Computed values

- bixbyite In2O3, complex of a vacancy on the indium sublattice and a substitutional fluorine impurity at the oxygen site, on the In site with 6 O neighbours at a mean 2.19 Å, net spin 1 μB at charge +1 and 0 μB at charge 0: HSE06 (remark: one charge is never the lowest (negative U); a lower electronic state was found; such barriers missed their lab check, and real ones can be far lower) classical electron trapping barrier from configuration-coordinate potential energy curves, defect charge +1 before capture 0.10 eV, Marcus barrier height for electron trapping at the defect with charge +1 0.09 eV
- monoclinic HfO2, complex of a substitutional tungsten impurity at the hafnium site and a substitutional silicon impurity at the hafnium site, net spin 1 μB at charge +3 and 0 μB at charge +2: HISS (remark: the same atoms are lower as another defect; the host also self-traps holes; such barriers missed their lab check, and real ones can be far lower) classical hole-capture energy barrier from the crossing of the configuration-coordinate curves, initial charge +2 0.11 eV, non-radiative hole-capture barrier by Marcus theory, starting from charge state +2 0.11 eV
- ordered Hf0.5Zr0.5O2 [Pc], substitutional iron impurity at the hafnium site, net spin 4 μB at charge +2 and 5 μB at charge +1, in a metastable form at charge +1: HSE06 (remark: the same atoms are lower as another defect; a lower electronic state was found; the host also self-traps holes; such barriers missed their lab check, and real ones can be far lower) classical hole-capture energy barrier from the crossing of the configuration-coordinate curves, initial charge +1 0.05 eV, non-radiative hole-capture barrier by Marcus theory, starting from charge state +1 0.06 eV
- monoclinic InGaZnO4 [P2/m], complex of a substitutional tungsten impurity at the indium site and gallium on the zinc site, with its cations ordered, on the In site with 6 O neighbours at a mean 2.19 Å, net spin 1 μB at charge +3 and 2 μB at charge +2: HSE06 (remark: the pair isn't bound at some charges; from an extrapolated curve; such barriers missed their lab check, and real ones can be far lower) classical electron trapping barrier from configuration-coordinate potential energy curves, defect charge +3 before capture 0.02 eV, Marcus barrier height for electron trapping at the defect with charge +3 0.02 eV, classical hole-capture energy barrier from the crossing of the configuration-coordinate curves, initial charge +2 0.59 eV, non-radiative hole-capture barrier by Marcus theory, starting from charge state +2 0.50 eV